Computed values

r2SCAN run on TlYO2 (R-3m, no. 166) finished: density = 7.99 g/cm³, energy above competing phases = 101 meV/atom, cohesive energy = 5.53 eV/atom